DFT results

Ni(dmap)2 adsorbed on Ni/Si-terminated NiSi(111) precovered with 5.2 Cl per nm², 1.54 nm² cell, dmap: 1-dimethylamino-2-propoxide
functional: rev-vdW-DF2
remark: the layer rearranges into a higher form than its reference, and a lower one may exist; the search may have missed a lower arrangement of the layer
sum of net atomic Bader charges over the adsorbate: -1.34 e
adsorption-induced work function shift Δφ: -1.21 eV
upper end of the adsorbate's harmonic vibrational spectrum: 3068 1/cm

amorphous In-Ga-Zn oxide (In:Ga:Zn = 5:1:3), In atom (with a share of the trapped electrons; neighbours O at 2.08, 2.25 and 2.37 Å; nearest metal Zn at 2.81 Å; 2.73 Å from the defect) at interstitial H (charge -1; as a hydroxyl; nearest metals In at 2.3 Å, Zn at 2.5 Å, In at 2.5 Å, In at 2.7 Å and Zn at 3.0 Å)
functional: LAK on r²SCAN geometries
remark: such values missed their lab check, which had only other elements; a learned potential made the glass; metals trap two of the electrons, and in HSE06 such forms are almost never as stable as charge +1; includes a lasting rearrangement of the glass
indium-115 quadrupolar coupling C_Q: -381 MHz
EFG asymmetry parameter η: 0.41